otherwise H-covered Si(001)-2×1, band of the rock of CH3 bonded to Si (2 modes per cell) at the reacting site after the step SiH3CH3(g) → SiH3* + CH3* (at the two atoms of one dimer (bare Si and bare Si)), 2.4 nm² cell by r2SCAN+rVV10 (remark: the product may have lower forms) -> harmonic wavenumber (intensity-weighted mean) 781 cm-1, harmonic wavenumber with D in place of H 604 cm-1
gaseous TiCpMe2, name: (cyclopentadienyl)dimethyltitanium by binary-encounter-Bethe (BEB) theory on Hartree-Fock orbitals with an ωB97M-V threshold (remark: not checked against measurements) -> total electron-impact ionization cross section at 8 eV 0.0694 Å², total electron-impact ionization cross section at 10 eV 0.404 Å², total electron-impact ionization cross section at 12 eV 1.63 Å², total electron-impact ionization cross section at 15 eV 3.63 Å², total electron-impact ionization cross section at 20 eV 8.11 Å²
oxidation of the Ga–P bond in the GaP cluster model GaCl₂(H₂O)-PH₂ by H₂O₂ in aqueous solution, explicit solvation by 3 extra waters, 1 molar etchant, oxidation in more than one elementary step by ωB97M-V/SMD//B3LYP-D4 (remark: this method missed its lab check; includes the metal's uptake of water; the metal may hold too few waters) -> Gibbs energy of the first transition state relative to the separated reactants (H transfer, 25 °C) 67.7 kJ/mol, Gibbs energy of the first intermediate relative to the separated reactants (with the bond whole and no new group other than water on the metal, 25 °C) 19.0 kJ/mol, Gibbs energy of the second transition state relative to the separated reactants (Ga-O forms and 3 H transfers, 25 °C) 66.2 kJ/mol, Gibbs energy of the second intermediate relative to the separated reactants (with the bond whole and a new group other than water on the metal, 25 °C) 19.2 kJ/mol
(0001) surface of α-quartz SiO₂ bearing 9.7 geminal silanols per nm², with 0.7 HF per nm² added, recoil ejection of H2O from the surface, outward-normal kick to the whole H₂O, not covalently bound, O 0.68 Å below the topmost atom, 1.44 nm² surface cell at 0 K by r2SCAN molecular dynamics (remark: not checked against measurements) -> outward kinetic energy left to the H2O once it has escaped (estimated after a recoil of 0.8328 eV) 0.05 eV, outward kinetic energy left to the H2O once it has escaped (estimated after a recoil of 1.388 eV) 0.62 eV
CH2 adsorbed on Rh(111) precovered with 9.9 CO per nm², 1.01 nm² cell by RPBE//rev-vdW-DF2 (remark: the same calculation in rev-vdW-DF2 missed its lab check on clean surfaces) -> formation energy (against CH4(g) and H2(g)) 1.88 eV, change in adsorption energy from the clean surface (positive if weaker) 0.69 eV
amorphous Ga-Zn oxide (Ga:Zn = 2:1), Zn atom (neighbours O at 1.93, 1.96 and 2.00 Å; H at 1.65 Å; nearest metal Ga at 2.81 Å; 1.65 Å from the defect) at interstitial H (charge -1; as H on metal; nearest metals Zn at 1.7 Å, Ga at 1.7 Å, Ga at 2.8 Å, Ga at 3.0 Å and Ga at 3.4 Å) by LAK ΔSCF on r2SCAN geometries (remark: not checked against measurements; a learned potential made the glass; usually not the lowest form at this charge; without the cell's charged background, about 0.2 eV higher per unit of positive charge) -> core-level Zn 2p binding-energy shift (relative to its element's mean in the defect-free film) 0.74 eV
five-coordinate site of α-AlF₃(01-12), ligand transfer F* + TiCl4 → Cl* + TiFCl3, which hands Cl to a top Al atom (originally bonded to 5 F; already with 1 Cl in place of as many F), 1.92 nm^2 surface supercell by RPBE//r2SCAN+rVV10 (remark: r2SCAN+rVV10 missed its lab check on barriers; a higher saddle may lie on the way; no saddle was found; other bonds change too; the barrier may be largely the molecule's release from another site; the ligand ends on another atom) -> overall barrier (largest rise from any state to a later one, desorption included) 0.17 eV
monoclinic Ga₂O₃, W_{Ga}, charge 0, spin 3/2, on the Ga site with 6 O at a mean 2.00 Å, about Cs symmetry, nucleus: O with 2 Ga at 1.82 Å and 1 W at 2.07 Å, 2.07 Å from the atom with the most spin by PBEsol on HSE06 geometries -> isotropic ¹⁷O hyperfine coupling a -1.85 MHz, axial ¹⁷O hyperfine coupling b (A∥ = a + 2b) -1.12 MHz, quadrupole coupling eQVzz/h of ¹⁷O 5.43 MHz, net spin on the atom (in its Voronoi cell) 0.099 electrons
AlN, O_{N}–Zn_{Al} pair, charge 0, atom: O with 3 Al at 1.87 to 1.88 Å and 1 Zn at 2.25 Å, part of the defect by PBEsol ΔSCF on r2SCAN geometries (remark: such values missed their lab check) -> core-level O 1s binding-energy shift (relative to O on N's site at charge +1) -1.11 eV
4H-SiC, Ga_{Si}–Oᵢ pair, 4H structure, net charge 0, Cs-symmetric geometry by r2SCAN -> bond length O-C (at the defect) 1.363 Å, net spin moment 1 μB
germanium vacancy close to the Ge(001)/SiO₂ interface, distance to interface 1: 3.4 Å, within Ge, site coordination: 4 Ge, Fermi level: Ge VBM, reference phase: Ge by HSE06 (remark: one site in one model; a nearby site is lower; a lower state of another sort isn't counted; not converged with the cell's size; not checked against measurements) -> formation energy (charge 0) 3.24 eV
rutile SnO₂ [P4₂/mnm, #136], Mo_{Sn}, charge +1, spin 1/2, about D2h symmetry, nucleus: O with 3 Sn at 2.05 to 2.08 Å, 3.8 Å from the atom with the most spin, mean of 4 alike by HSE06 -> isotropic ¹⁷O hyperfine coupling a -6.32 MHz, axial ¹⁷O hyperfine coupling b (A∥ = a + 2b) -1.10 MHz, quadrupole coupling eQVzz/h of ¹⁷O 6.71 MHz, field-gradient asymmetry η 0.14, net spin on the atom (in its Voronoi cell) 0.006 electrons, net s spin on the atom (in its PAW sphere) 0.001 electrons
amorphous In-Ga oxide (In:Ga = 1:5), Ga atom (bonded to 4 O; 2.63 Å from the defect) at interstitial H (charge -1; as H on metal; nearest metals Ga at 1.5 Å, Ga at 2.2 Å, Ga at 2.6 Å, Ga at 3.2 Å and Ga at 3.3 Å) by LAK on r2SCAN geometries (remark: such values missed their lab check; a learned potential made the glass; usually not the lowest form at this charge) -> quadrupole coupling C_Q of ⁷¹Ga 28.1 MHz
HfO₂ layer on the (001) surface of germanium, Ge atom (bonded to 3 Ge at 2.50 to 2.54 Å; 0.0 Å from the defect's centre; 0.2 Å into the Ge from the interface) at a Ge dangling bond (backed by three Ge) (charge -1; 0.2 Å into the Ge from the interface) in a stack by HSE06 (remark: one small model of the interface; includes a wider rearrangement of the stack) -> intrinsic-atomic-orbital (IAO) charge of Ge (ground state) -0.04 e
[Co(C₄H₅NO₄)(H₂O)₃] in water, octahedral, quartet, ligand bound by 1 amine N and 2 carboxyl O; ligand, in any protonation state: L-aspartate by ωB97M-V/SMD//B3LYP-D4 with 12 explicit outer waters -> total intrinsic atomic orbital charge on the outer waters 0.05 e
Mg-substituted GaAlAs₂ (P-4m2, 3.12% of Al atoms replaced, dopant density 3.4×10²⁰ cm⁻³), chemically ordered alloy, periodic neutral impurities, r2SCAN lattice of the undoped host, spin-orbit coupling neglected by TASK on r2SCAN geometries (remark: not checked against measurements) -> band velocity relative to the undoped band's (corrected for the array's band folding, at the Fermi surface) 0.94, spectral weight kept by the unfolded band (at the Fermi surface) 90 %, share of the band on Mg (at the Fermi surface) 0.5 %, share of the band on the replaced atom before doping (at the Fermi surface) 0.2 %
m-ZrO₂, Nb_{Zr}, overall spin moment 1 μB when the defect charge is 0, 2 μB when it is -1 by r2SCAN (remark: from an extrapolated curve; such values missed their lab check) -> relaxation energy (charge -1, from the geometry of charge 0) 0.64 eV, Huang Rhys factor (charge -1, from the geometry of charge 0) 11
gas-phase dissociation MnCp(CO)2(OH2)⁺ → MnCp(CO)2 + H2O⁺ by ωB97M-V//ωB97X-D3(BJ) (remark: not checked against measurements; the double hybrid and the other functionals disagree; a ground state's spin is unsure) -> dissociation energy at 0 K 6.91 eV
Ge, Sb_{Ge}–v_{Ge} pair, at the measured lattice, charge -1, spin 1, about C3v symmetry, nucleus: Sb with 3 Ge at 2.66 Å, part of the defect, 3.36 Å from the atom with the most spin by PBEsol on HSE06 geometries (remark: the ground state is unsure; probably depends on the cell's size; the isotropic part lacks core polarization; in a test radical the isotropic part was over 25% off the all-electron value) -> isotropic ¹²¹Sb hyperfine coupling a -21.5 MHz, axial ¹²¹Sb hyperfine coupling b (A∥ = a + 2b) 0.18 MHz
Sb₂Te₃, recoiling Te atom, tetradymite structure, recoil atom with 3 Sb bonds, 140-atom supercell at 0 K, r2SCAN+rVV10 equilibrium lattice, kicked along [-1 0.34 0.66 -0.45], 100° off the nearest bond, line of flight 1.7 Å from the Te atom 3.5 Å ahead, one trajectory, recoil energy 17.2 eV by r2SCAN (remark: not checked against measurements) -> potential energy over the perfect crystal's (at the trajectory's highest frame) 12.56 eV
zb-ZnO:Na,Al with Na on 4.17% and Al on 4.17% of cation sites, zero external stress, random alloy modelled by one Zn₄₄Na₂Al₂O₄₈ SQS by LDA (remark: not checked against measurements) -> lattice constant a 4.497 Å
elementary step Al(N(CH₃)₂)3Cl(ads) → Al(N(CH₃)₂)2Cl(ads) + N(CH₃)₂(ads) on ZrAl₃(110) (D0₂₃ structure, Al termination) by optB88-vdW//rev-vdW-DF2 (remark: this method puts whole depositions too far uphill) -> reaction energy (each species adsorbed separately) -1.11 eV
reaction Sc(cyclo[CCHCHCHCH])Cp2* → ScCp2* + cyclo[CCHCHCHCH]* on Sc/Si-terminated ScSi(010) (axes c < a < b) by optB88-vdW//rev-vdW-DF2 (remark: this method puts whole depositions too far uphill; an adsorbate's ring lies on the surface, and has nearly left its metal) -> reaction energy (each species adsorbed separately) 0.16 eV
Pca2₁ Hf₀.₅Zr₀.₅O₂ with La on 6.25% and W on 3.12% of the cation sites, zero external stress, random alloy modelled by one Zr₁₅Hf₁₄La₂WO₆₄ SQS by r2SCAN (remark: not checked against measurements) -> mean optical permittivity 4.91
a-MgAl₂O₄, one He atom, at rest in the lowest-energy site of one cell, centered 2.67 Å from the nearest atom of the pristine glass, shortest contact He–O 2.69 Å by r2SCAN+rVV10 (remark: a learned potential made the glass) -> harmonic wavenumber of the guest with the glass held still (highest mode) 270 cm-1, harmonic wavenumber of the guest with the glass held still (2nd highest mode) 190 cm-1, harmonic wavenumber of the guest with the glass held still (3rd highest mode) 140 cm-1
TiSi [Pnma, #62], Arᵢ, p(Ar) = 1 bar, compound formation neglected by r2SCAN+rVV10 on rescaled r2SCAN geometries (remark: not checked against measurements; the small cell strains the interstitial, raising its energy) -> log10 of the solubility in Ar atoms per host atom (100 °C) -145.9, log10 of the solubility in Ar atoms per host atom (400 °C) -84.2, log10 of the solubility in Ar atoms per host atom (800 °C) -55.5
cleavage of the W–O bond by aqueous F⁻ in the WO₂(OH)-OWO₂OH cluster model of WO₃, 1 M etchant, no further explicit water, pathway beginning with the metal binding the incoming group by LC-ωPBE-D3(BJ)/SMD//B3LYP-D4 (remark: this method missed its lab check; the change with temperature is unreliable; the metal has fewer neighbors than in many solids, so may react far more easily than its film; the metal may hold too few waters; with so few waters the barrier may be far off; ωB97M-V's barriers on metals are below measured ones; forms with a further bridge, which can be much lower, were left out) -> log10 of the Eyring rate per bond in s⁻¹ (80 °C, 1 mol/L of etchant) 8.2
a-GaZnO (Ga:Zn = 1:2), metal with a share of the trapped electrons at an O vacancy (charge 0) by HSE06 ΔSCF on r2SCAN geometries (remark: not checked against measurements; a learned potential made the glass; some sites include a lasting rearrangement of the glass) -> core-level Zn 2p binding-energy shift (relative to its element's mean in the defect-free film, mean over 24 sites where that is Zn) -0.04 eV, core-level Zn 2p binding-energy shift (relative to its element's mean in the defect-free film, lowest of 24 sites where that is Zn) -0.53 eV, core-level Zn 2p binding-energy shift (relative to its element's mean in the defect-free film, highest of 24 sites where that is Zn) 0.51 eV, scatter (1σ) of the core-level Zn 2p binding-energy shift (over 24 sites where that is Zn) 0.27 eV, core-level Zn 2p binding-energy shift (relative to its element's mean in the defect-free film, mean over the 4 sites where it's bonded to 2 O) 0.15 eV, core-level Zn 2p binding-energy shift (relative to its element's mean in the defect-free film, mean over the 19 sites where it's bonded to 3 O) -0.10 eV
bimolecular gas-phase exchange Ti(CH₃)Cl₃ + SiCl₄ → TiCl₄ + SiCl₃CH₃ by ωB97X-D3(BJ) -> Ti-C distance (reacting bond in the first reactant) 2.01 Å, Ti-C Mayer bond order (reacting bond in the first reactant) 1.20, Hirshfeld charge on the Ti in the first reactant 0.45 e, Si-Cl distance (reacting bond in the second reactant) 2.02 Å, Si-Cl Mayer bond order (reacting bond in the second reactant) 1.25, Hirshfeld charge on the Si in the second reactant 0.34 e
alpha-quartz GeO₂ [P3₁21, #152], F_{O}–F_{O} pair, charge +1, spin 1/2, about C1 symmetry, nucleus: O with 2 Ge at 1.75 Å, 1.75 Å from the atom with the most spin by HSE06 (remark: this charge is never the stable one) -> net p spin on the atom (in its PAW sphere) 0.063 electrons
amorphous oxide with a metal composition of In:Ga:Zn = 2:3:1, Ga atom (bonded to 4 O; 2.89 Å from the defect) at interstitial H (charge +1; as a hydroxyl; nearest metals Zn at 2.3 Å, Ga at 2.6 Å, In at 2.6 Å, In at 2.7 Å and Ga at 2.9 Å) by LAK on r2SCAN geometries (remark: such values missed their lab check; a learned potential made the glass; the sign means little, as η is near 1) -> quadrupole coupling C_Q of ⁷¹Ga 18.0 MHz
a-GeSe₂, one Cl2 molecule, lowest-energy interstitial site of one cell, centre 3.47 Å from the nearest pristine host atom, shortest contact with the host Cl···Se 2.85 Å by PBE0-D3(BJ) on r2SCAN+rVV10 geometries (remark: not checked against measurements; a learned potential made the glass; for the intact gas, which may also react with the glass) -> solution energy (from the free gas, negative if bound) -0.57 eV